DFT results

Calculations on a nearest-neighbor Y_Al–Zn_Al pair in corundum (Al2O3) (+1 charge state, S = 1, near-C1 symmetry) with r²SCAN on HSE06 geometries yield a total aluminum spin population of -0.04 electrons, a total oxygen spin population of 1.99 electrons, a total yttrium spin population of 0.01 electrons and a total zinc spin population of 0.04 electrons.